First-principles data

crystal	case	method	remark	result
pyridine adsorbed on hydroxylated α-Al2O3(0001), with 15.3 bridging OH per nm²	not dissociated, surface concentration 0.73E14 cm-2	HSE06-D3//r2SCAN+rVV10	not checked against measurements	adsorption energy (negative if bound) -0.70 eV
HfCl4 adsorbate on Si(111) with a complete Si–H termination layer	not dissociated, surface concentration 0.87E14 cm-2	rev-vdW-DF2//r2SCAN+rVV10	not checked against measurements	adsorption energy (negative if bound) -0.35 eV
CH2CHOH adsorbed on Ir(111)	-	r2SCAN+rVV10//rev-vdW-DF2	the same calculation in rev-vdW-DF2 missed its lab check	adsorption energy E_ads (negative = bound) -1.83 eV; formation energy E_f with respect to gaseous CH4, H2O and H2 1.45 eV
GaMe3 adsorbed on bare α-MoO3(010)	not dissociated, surface concentration 0.77E14 cm-2	RPBE-D3//r2SCAN+rVV10	not checked against measurements; the gap nearly closes, so it's sensitive to the cell and method; at best metastable, as a reacted form is lower in r2SCAN+rVV10	adsorption energy (negative if bound) -0.38 eV
SiH3(NEt2) adsorbed on α-quartz SiO2(0001) with 9.7 geminal silanols per nm²	not dissociated, surface concentration 0.70E14 cm-2	ωB97M-V//r2SCAN+rVV10	the same calculation in r2SCAN+rVV10 missed its lab check	adsorption energy (negative if bound) -0.64 eV
HF/Cl-covered GaN(0001), 3 Cl per 4 top Ga	not dissociated, surface concentration 0.95E14 cm-2	ωB97M-V//r2SCAN+rVV10	not checked against measurements; distant slab atoms move, so it may depend on the cell's size; the slab has an unscreened polarization field	adsorption energy (negative if bound) -0.43 eV
WO2F_ads on tungsten (110)	-	rev-vdW-DF2	this method missed its lab check	adsorption energy E_ads (negative = bound) -5.22 eV; E_f (vs. W(s), HF(g), H2O(g), H2(g)) -3.44 eV
Hf(MeCp)2Me(OMe) adsorbed on Mo(110), with half a layer of O in threefold hollows (2×1)	not dissociated, surface concentration 0.55E14 cm-2	rev-vdW-DF2	not checked against measurements; at best metastable, as a reacted form is lower in r2SCAN+rVV10	adsorption energy (negative if bound) -1.44 eV
C2H4 on fluorinated monoclinic HfO2(-111) with 18.3 F/nm²	not dissociated, surface concentration 0.76E14 cm-2	rev-vdW-DF2//r2SCAN+rVV10	not checked against measurements; the surface is metastable, as it has a lower form	adsorption energy (negative if bound) -0.32 eV
Ta(NMe2)5 adsorbed on θ-TaN(0001), with a full layer of NH in the places of the next N	not dissociated, surface concentration 1.12E14 cm-2	rev-vdW-DF2	not checked against measurements; an idealized termination	adsorption energy (negative if bound) -0.87 eV
HBr adsorbed on Si-terminated C54-TiSi2(111)	-	rev-vdW-DF2	this method missed its lab check	adsorption energy E_ads (negative = bound) -0.26 eV
Ru(EtCp)2 adsorbed on bare monoclinic ZrO2(-111)	not dissociated, surface concentration 0.75E14 cm-2	ωB97M-V//r2SCAN+rVV10	not checked against measurements	adsorption energy (negative if bound) -1.34 eV
NH3 adsorbed on Hf/N-terminated HfN(100)	-	optB88-vdW//rev-vdW-DF2	the same calculation in rev-vdW-DF2 missed its lab check; the program warned about an electronic state	adsorption energy E_ads (negative = bound) -1.11 eV
CH3CCH_ads on copper (111)	-	optB88-vdW//rev-vdW-DF2	the same calculation in rev-vdW-DF2 missed its lab check	adsorption energy E_ads (negative = bound) -1.25 eV; reaction energy of formation from gaseous CH4 and gaseous H2 3.52 eV
H2S precursor or reactant on an unpassivated monoclinic WO3(001) surface	not dissociated, surface concentration 0.92E14 cm-2	r2SCAN+rVV10	not checked against measurements	adsorption energy (negative if bound) -0.88 eV
H2(ads) on Rh(111) precovered with cyclopentadienyl (Cp) groups at 1.3 per nm²	slab cell with a surface area of 1.57 nm²	r2SCAN+rVV10//rev-vdW-DF2	the same calculation in rev-vdW-DF2 missed its lab check on clean surfaces; it may split as it lands; the slab's lower magnetic state isn't used	adsorption energy E_ads (negative = bound) -0.59 eV
BF3 adsorbed on β-Si3N4(0001) with 6.0 F and 6.0 NH per nm²	coverage 0.67 per nm², intact	RPBE-D3//r2SCAN+rVV10	not checked against measurements	adsorption energy (negative if bound) -0.22 eV
SiCl3CH3 on Co/Si-terminated CoSi(100)	-	rev-vdW-DF2	this method missed its lab check; an adsorbed state has a lower form, perhaps behind a barrier	adsorption energy E_ads (negative = bound) -0.70 eV; E_form using CH4, SiH4, HCl and H2 gases as references -3.08 eV
Ni(CO)4 adsorbed on the mixed aluminum/nickel-terminated (110) face of NiAl already covered with 5.3 CH3 species per square nanometer	slab cell with a surface area of 0.94 nm²	optB88-vdW//rev-vdW-DF2	the same calculation in rev-vdW-DF2 missed its lab check on clean surfaces; the layer rearranges into a lower form than its reference	adsorption energy E_ads (negative = bound) -0.62 eV
H2S adsorbed on bare RuAl(110)	coverage 1.00 per nm², intact	vdW-DF2	the same calculation in r2SCAN+rVV10 missed its lab check; at best metastable, as a reacted form is lower in r2SCAN+rVV10	adsorption energy (negative if bound) -0.39 eV
adsorbed HF on the NH-terminated TiN(111) surface, with NH groups occupying all of the next N positions	not dissociated, surface concentration 1.08E14 cm-2	vdW-DF2	not checked against measurements; an idealized termination	adsorption energy (negative if bound) -0.33 eV
EtCOOH adsorbed on Si0.5Ge0.5(100)-(2×1), with one H on each dimer atom	not dissociated, surface concentration 0.82E14 cm-2	rev-vdW-DF2//r2SCAN+rVV10	not checked against measurements; one random arrangement of the alloy; at best metastable, as a reacted form is lower in r2SCAN+rVV10	adsorption energy (negative if bound) -0.32 eV
ZrCl4 adsorbed on bare Al(111)	coverage 0.91 per nm², intact	r2SCAN+rVV10	this method missed its lab check	adsorption energy (negative if bound) -1.07 eV
CH2CHCHCH2_ads on ruthenium (10-11)	-	RPBE//rev-vdW-DF2	the same calculation in rev-vdW-DF2 missed its lab check	adsorption energy E_ads (negative = bound) -1.27 eV; reaction energy of formation from gaseous CH4 and gaseous H2 3.79 eV
MgCp2 adsorbed on bare bixbyite In2O3(111)	not dissociated, surface concentration 0.56E14 cm-2	r2SCAN+rVV10 in VASP	not checked against measurements; partly dissociated, with a bond stretched by over 18%	adsorption energy (negative if bound) -1.99 eV
SiH3(NMe2) adsorbed on fluorinated bixbyite Y2O3(111), with 3.1 bridging F per nm²	coverage 0.52 per nm², intact	RPBE-D3//r2SCAN+rVV10	not checked against measurements	adsorption energy (negative if bound) -0.97 eV
SiH4 adsorbed on OH-terminated 4H-SiC(0001), with one OH on each top Si atom	not dissociated, surface concentration 1.02E14 cm-2	RPBE-D3//r2SCAN+rVV10	not checked against measurements; an idealized termination	adsorption energy (negative if bound) -0.20 eV
BuPO3H2 adsorbed on bare RuO2(110)	not dissociated, surface concentration 0.85E14 cm-2	r2SCAN+rVV10	this method missed its lab check; the slab's magnetism is unchecked; the slab's magnetism is probably much exaggerated; at best metastable, as a reacted form is lower in r2SCAN+rVV10	adsorption energy (negative if bound) -2.77 eV
HBr surface species on an Al3Ta(110) slab with aluminum termination	-	rev-vdW-DF2	this method missed its lab check	adsorption energy E_ads (negative = bound) -0.31 eV
(CH3)3CNH2 on Mo/N-terminated β-Mo2N(001)	-	r2SCAN+rVV10//rev-vdW-DF2	the same calculation in rev-vdW-DF2 missed its lab check	adsorption energy E_ads (negative = bound) -1.75 eV; formation energy E_f with respect to gaseous CH4, NH3 and H2 1.18 eV
HNMe2 adsorbed on Ge(100)-(2×1), with one Cl on each dimer atom	not dissociated, surface concentration 0.78E14 cm-2	RPBE-D3//r2SCAN+rVV10	not checked against measurements	adsorption energy (negative if bound) -0.29 eV
AlEt3 adsorbed on fluorinated wurtzite ZnO(10-10), with 11.9 F per nm²	not dissociated, surface concentration 0.75E14 cm-2	HSE06-D3//r2SCAN+rVV10	not checked against measurements; counts from the monomer, though the vapour can be largely dimers; the surface is metastable, as it has a lower form; a bond of the surface opens	adsorption energy (negative if bound) -1.80 eV